Calculated properties

[GGA-PBE] PdTa2S3Se3, nanosheet: D(E) averaged from about 0.4 eV below to about 0.4 eV above EF = 0.158 states/eV per atom